First-principles data

W on Ga's site with added F near the interface of amorphous SiO2 on amorphous InGaZnO4 (model 2), 2.5 angstroms inside the InGaZnO4 (amorphous) from interface 1 | HSE06 hybrid DFT (remark: one site in one model; this method missed its lab check) | isotropic W-183 hyperfine coupling of the atom with the most spin (charge state +1): -72.3 MHz
defect complex of W_In and H near the interface of amorphous HfO2 on amorphous In3GaZn2O8, 6.6 angstroms inside the In3GaZn2O8 (amorphous) from interface 1 | HSE06 hybrid DFT (remark: one site in one model; this method missed its lab check) | isotropic W-183 hyperfine coupling of the atom with the most spin (charge state +3): -166.0 MHz
a Se vacancy near the interface of amorphous HfO2 on monolayer WSe2, 1.6 Å into the monolayer WSe2 from interface 1, at a site bonded to 3 W | HSE06+D3(BJ) (remark: one site in one model; this method missed its lab check) | isotropic W-183 hyperfine coupling of the atom with the most spin (charge state -1): -25.7 MHz
W-for-In substitution with H introduced near the bixbyite In2O3(001)/amorphous Al2O3 heterointerface, 3.7 Å past interface 1 into the bixbyite In2O3 | HSE06 hybrid DFT (remark: one site in one model; the passivant doesn't stay bonded at the defect; this method missed its lab check) | isotropic W-183 hyperfine coupling of the atom with the most spin (charge state +3): -133.0 MHz